Computed values

According to RPBE at r²SCAN's lattice, F on C's site next to a vacancy of C in 4H-SiC [P63mc] (4H polytype, charge +2, C1 symmetry) has a mean distance from F to 2 Si neighbours (for the defect's F, 96-site cell, one k-point) of 1.953 Å.